Within one-shot HSE06 on r2SCAN+rVV10 orbitals and geometries, a free-standing (211) slab of antipolar orthorhombic (Pbca) HfO2 with 5 cation layers (Miller indices referred to a 10.0 × 5.2 × 5.0 Å cell, under +1.5% biaxial strain, clean surfaces) (remark: not checked against measurements; the k-mesh can miss a band edge) is found to have an electron affinity from the bulk CBM, averaged over both surfaces of 2.17 eV.

Within one-shot HSE06 on r2SCAN+rVV10 orbitals and geometries, a free-standing (100) film of 6 cation layers cut from polar orthorhombic (Pca21) ZrO2 (polar axis c, with 1 HF taken up on each face per 26 Å² cell) (remark: not checked against measurements; sensitive to the arrangement of H; the k-mesh can miss a band edge) is found to have an electron affinity from the bulk CBM, averaged over both surfaces of 3.13 eV.

a free-standing (100) film of 6 cation layers cut from polar orthorhombic (Pca21) Hf0.5Zr0.5O2 (polar axis c, Hf and Zr in alternate planes, with 1 × (O added as a peroxide) on each face per 26 Å² cell) was studied in HSE06 on r2SCAN+rVV10 geometries (remark: not checked against measurements; the k-mesh can miss a band edge), where its χ (bulk CBM, P⁺ surface) equals 2.79 eV and its E_vac − E_CBM(bulk) at the negative polar face equals 2.98 eV.